- ordered SnS1.75Se0.25 [No. 156]: SevenNet-l3i5+D3(BJ) (machine-learned potential) C44 7.66 GPa, polycrystalline Poisson's ratio ν (Hill average) 0.272
- FeB-type titanium monosilicide, +3% strain along [010], no Poisson relaxation: PBE energy difference ΔE with respect to the unstrained lattice 10.63 meV/atom, uniaxial stress σ (positive in tension) 7.396 GPa